Computed values

According to rev-vdW-DF2 on r²SCAN+rVV10 geometries, free-standing monolayer h-BN with one H-functionalized pore (six-atom ring vacancy, one H at each of the 6 rim sites) and a single CO molecule on the sheet (remark: r2SCAN+rVV10 missed its lab check on the few such cases measured) has an adsorption energy (in its physisorption well on the way out, negative if bound) of -0.115 eV and an adsorption energy (in its physisorption well on the way in, negative if bound) of -0.105 eV.

At the RPBE//r²SCAN+rVV10 level, the reaction As2(g) → As2* (adsorption of a growth species) on clean GaAs(001)-c(4×4)α surface (1.28 nm² cell) (remark: not checked against measurements) shows an adsorption energy E(surface + adsorbate) − E(surface) − E(free adsorbate) of -0.35 eV.

At the r²SCAN+rVV10 level, AlMe3 adsorbed on hydroxylated α-Al2O3(0001), with 15.3 bridging OH per nm² (coverage 0.73 per nm², intact) (remark: not checked against measurements) shows an adsorption energy relative to ½ Al2Me6 of -1.16 eV.

According to RPBE on rescaled rev-vdW-DF2 geometries, C_ad on the (100) face of Rh (1.7 C atoms/nm², most stable site) (remark: the same calculation in rev-vdW-DF2 missed its lab check on pure metals) has a formation energy of adsorbed carbon from CH4(g) with 2 H2(g) as byproduct (negative means exothermic) of 0.94 eV.

At the RPBE//r²SCAN+rVV10 level, the reaction GaCH3(g) → GaCH3* (adsorption of a growth species) on GaN(0001)-2×2, N adatom structure, H-covered (1.05 nm² cell) (remark: not checked against measurements; a bond of the slab itself opens) shows an adsorption energy E(surface + adsorbate) − E(surface) − E(free adsorbate) of -1.59 eV.

According to rev-vdW-DF2 on r²SCAN+rVV10 geometries, a single Ne atom on pristine freestanding graphene (remark: r2SCAN+rVV10 missed its lab check on the few such cases measured) has an adsorption energy at the physisorption minimum (negative for binding) of -0.038 eV.

At the r²SCAN+rVV10 level, one Cl2 molecule on free-standing graphene with a ten-atom hole (two fused rings) whose 8 rim atoms each carry one H (remark: r2SCAN+rVV10 missed its lab check on the few such cases measured; the molecule can also react with the sheet) shows an adsorption energy at the physisorption minimum (negative for binding) of -0.350 eV.

At the RPBE-D3//r²SCAN+rVV10 level, AlCl3 adsorbed on Si(100)-(2×1), with one OH and one H on each dimer, and every OH on the same side of the row (coverage 0.85 per nm², intact) (remark: not checked against measurements) shows an E_ads (vs. ½ Al2Cl6) of -1.10 eV.

At the ωB97M-V//r²SCAN+rVV10 level, BH3 on hydroxylated α-quartz SiO2(0001) with 9.7 geminal (Q2) silanols per nm² (coverage 0.70 per nm², intact) (remark: the same calculation in r2SCAN+rVV10 missed its lab check) shows an E_ads (vs. ½ B2H6) of 0.15 eV.

According to rev-vdW-DF2//r²SCAN+rVV10, BH3-adsorbed hydroxylated m-HfO2 (-111) surface, 2.3 bridging and 2.3 terminal OH groups/nm² (coverage 0.76 per nm², intact) (remark: not checked against measurements) has an E_ads (vs. ½ B2H6) of -0.85 eV.

At the r²SCAN+rVV10 level, the reaction P2(g) → P2* (adsorption of a growth species) on clean (001) surface of germanium with 2×1 periodicity (2.56 nm² cell) (remark: not checked against measurements) shows an adsorption energy E(surface + adsorbate) − E(surface) − E(free adsorbate) of -2.56 eV.

At the HSE06-D3(BJ)//r²SCAN+rVV10 level, the reaction GaH(g) → GaH* (adsorption of a growth species) on clean AlN(0001)-2×2 with Al adatoms (1.00 nm² cell) (remark: not checked against measurements; includes a rearrangement of the surface) shows an adsorption energy E(surface + adsorbate) − E(surface) − E(free adsorbate) of -3.19 eV.

At the rev-vdW-DF2 level, F_ad on the (111) face of Cu (2.0 F atoms/nm², most stable site) (remark: this method missed its lab check on pure metals) shows an adsorption energy (F taken from gaseous HF minus ½ H2, negative if exothermic) of -0.29 eV.

According to rev-vdW-DF2, atomic F on the Si-terminated Mo3Si(110) surface (1.5 F atoms/nm², most stable site) (remark: this method missed its lab check on pure metals) has an adsorption energy (F taken from gaseous HF minus ½ H2, negative if exothermic) of -1.16 eV.

At the BEEF-vdW on rescaled rev-vdW-DF2 geometries level, O_ad on the (111) face of Al (2.0 O atoms/nm², most stable site) (remark: the same calculation in rev-vdW-DF2 missed its lab check on pure metals) shows an adsorption energy of O relative to H2O(g) − H2(g) (negative = exothermic) of -1.96 eV.

According to BEEF-vdW on rescaled rev-vdW-DF2 geometries, Si_ad on the (10-10) face of Ru (1.4 Si atoms/nm², most stable site) (remark: the same calculation in rev-vdW-DF2 missed its lab check on pure metals) has an adsorption energy (Si taken from solid Si, negative if exothermic) of -1.37 eV.

According to HSE06-D3//r²SCAN+rVV10, AlMe2Cl adsorbed on fluorinated rutile TiO2(110), with 5.2 terminal F and 5.2 bridging F per nm² (coverage 0.87 per nm², intact) (remark: not checked against measurements; its spin isn't that in which it was relaxed; the program warned about an electronic state; the gap nearly closes, so it's sensitive to the cell and method; depends on the slab's thickness; the surface is metastable, as it has a lower form; at best metastable, as a reacted form is lower in r2SCAN+rVV10) has an adsorption energy relative to half a free dimethylaluminium chloride molecule, [AlMe2Cl]2 of -0.18 eV.

According to rev-vdW-DF2//r²SCAN+rVV10, AlCl3 on wurtzite ZnO(0001) hydroxylated with 5.6 bridging OH per square nanometre (coverage 0.92 per nm², intact) (remark: not checked against measurements; partly dissociated, with a bond stretched by over 18%; the slab has an unscreened polarization field; at best metastable, as a reacted form is lower in r2SCAN+rVV10; a bond of the surface opens) has an E_ads (vs. ½ Al2Cl6) of -2.88 eV.

At the r²SCAN+rVV10 level, AlCl3 adsorbed on amorphous Si3N4 with 4.3 F and 4.3 NH per nm² (coverage 0.86 per nm², intact) (remark: not checked against measurements; one small patch, and a learned potential made the glass; the surface is metastable, as it has a lower form) shows an E_ads (vs. ½ Al2Cl6) of -1.03 eV.

According to vdW-DF2, AlCl3 on O-capped TiN(111), one full O layer on the next layer's N sites (coverage 1.08 per nm², intact) (remark: not checked against measurements; an idealized termination; a bond of the surface opens) has an E_ads (vs. ½ Al2Cl6) of -1.40 eV.

According to ωB97M-V//r²SCAN+rVV10, AlMe2Cl adsorbed on hydroxylated bixbyite Y2O3(111), with 3.1 bridging OH per nm² (coverage 0.52 per nm², intact) (remark: not checked against measurements) has an adsorption energy relative to half a free dimethylaluminium chloride molecule, [AlMe2Cl]2 of -2.73 eV.

At the ωB97M-V//r²SCAN+rVV10 level, AlMe2Cl adsorbed on amorphous Si2N2O with 1.7 NH2, 3.4 OH and 3.4 NH per nm² (coverage 0.85 per nm², intact) (remark: not checked against measurements; one small patch, and a learned potential made the glass; the surface is metastable, as it has a lower form) shows an adsorption energy relative to half a free dimethylaluminium chloride molecule, [AlMe2Cl]2 of -0.92 eV.